1. Mg14CuAl in P-6m2, neutral Al-on-Mg antisite (next to 12 Mg), 48-atom cell, from the pure elements: DFT-HSE06 (remark: doubtful: it includes the strain energy of another functional's geometry) defect formation energy -0.08 eV
2. BaCaAu2 in P4/mmm, tetragonal, (110) surface, t_film = 5.3 Å: AM05 density of states within about 0.2 eV of the Fermi energy 0.619 states/eV per atom